DFT results

Formula & Space group & Case & Functional & Result \\
\hline
ZnP2O6 & C2/c & (001) surface, 7.1 Å film & PBE0@PBE & IP 8.59 eV \\
Zr4C3N & R-3m & P substituting for C (site 2 of 2), 1 in 12 & r2SCAN & density of states within about 0.4 eV of the Fermi energy 0.199 states/eV per atom \\
SrAlSi & P$\bar{6}$m2 & Cd substitutional on Al, 1/8 substitution & r2SCAN & a 4.284 Å; length of lattice vector c 4.752 Å; mean dopant-site bond length (CN = 3) 2.532 Å; ΔV/V (per-atom volumes) 1.001 % \\
modderite (CoAs) & - & (001) surface plane, 11.7 Å slab & LDA & magnetic moment 0.00 μB/atom \\